Simulation summary

Task: estimate the r2SCAN on HSE06 geometries result for a Ge atom occupying a Zr lattice site in monoclinic zirconium dioxide (charge +1, spin 1/2, about C1 symmetry, nucleus: Zr with 7 O at 2.03 to 2.22 Å, 2.21 Å from the atom with the most spin).
Answer: ⁹¹Zr nuclear quadrupole coupling constant (NQCC) -36.6 MHz and integrated spin magnetization in the atom's Voronoi volume -0.011 electrons